{"formula": "NH3 adsorbed on C54-TiSi2(111) with Si termination", "xc": "r2SCAN+rVV10//rev-vdW-DF2", "remark": "the same calculation in rev-vdW-DF2 missed its lab check", "adsorption energy (negative values indicate binding) [eV]": -0.77}
{"formula": "clean GaAs(001)-β2(2×4)", "case": "reaction GaCl3(g) → GaCl2* + Cl* (dissociative adsorption) at the two atoms of one dimer (bare As and bare As), the dimer is a top one, 2.55 nm² cell", "xc": "RPBE//r2SCAN+rVV10", "remark": "not checked against measurements", "adsorption energy prior to reaction, negative for binding [eV]": -0.67, "ΔE_rxn from the separated reactants to the product [eV]": 0.24}
{"formula": "one N atom replacing one O atom in a-InGaZnO4", "case": "at an O site originally bonded to Ga at 1.93 Å, Zn at 1.95 Å, Ga at 1.97 Å, Fermi level at the conduction band minimum, against ½N2 and ½O2", "xc": "r2SCAN meta-GGA", "remark": "a learned potential made the glass; not checked against measurements, and a related check on crystals missed; one site in one model", "ΔE_f (charge -1) [eV]": 4.34}
{"formula": "the gas-phase reaction Al(EtCp)(CH3)2 → Al(cyclo[C(CH2CH2)CHCHCHCH])(CH3) + CH4", "xc": "CCSD(T)//PBE0-D3(BJ)", "remark": "the same calculation in ωB97M-V missed its lab check on main-group barriers", "ΔH‡_298 (single step) [kJ/mol]": 212.1}
{"formula": "Si(111), with one H on each top Si atom", "case": "reaction Si-H* + SiMe3(NMe2) → Si-SiMe3* + HNMe2 (ligand exchange on a hydrogen-ended surface), slab model with a 1.15 nm² lateral cell", "xc": "r2SCAN+rVV10", "d(H–N) at the TS (bond formed) [Å]": 1.02, "TS distance between the two Si atoms that become bonded [Å]": 2.67, "transition-state interatomic distance of the Si–H bond broken in the reaction [Å]": 2.73, "transition-state interatomic distance of the Si–N bond broken in the reaction [Å]": 2.19, "lower bound on the size of the imaginary frequency along the reaction coordinate at the TS [1/cm]": 57}
{"formula": "pristine (0001) facet of α-phase Al2O3", "case": "F atom (in C2H6FSi; bonded to Si, and to Al of the surface) of reacted SiMe3F (split into C2H6FSi (on Al and O) and CH3 (on Al)), at a coverage of 0.73/nm²", "xc": "HSE06 ΔSCF on r2SCAN+rVV10 geometries", "remark": "not checked against measurements; other products may be lower", "core-level F 1s binding-energy shift (relative to F bonded to Si in gaseous SiMe3F) [eV]": 0.89}
{"formula": "the reaction HCO* → CH* + O* on Pt(111)", "xc": "RPBE//rev-vdW-DF2", "remark": "not checked against measurements", "ΔE of reaction with adsorbates at infinite separation [eV]": 0.67}
{"formula": "hydroxylated (-111) surface of monoclinic HfO2 with 2.3 terminal and 2.3 bridging OH groups per nm²", "case": "C atom (in C3H7Cl2Si; bonded to 2 H and 2 C) of reacted Si(nPr)Cl3 (split into C3H7Cl2Si (on Hf and O) and Cl (on Hf)), at a coverage of 0.76/nm²", "xc": "r2SCAN+rVV10", "remark": "other products may be lower", "d(C–H) [Å]": 1.09, "lower end of the C–C bond-length range [Å]": 1.52, "C-C bond length (max) [Å]": 1.54, "z coordinate relative to the highest non-hydrogen atom of the slab without adsorbate [Å]": 2.4}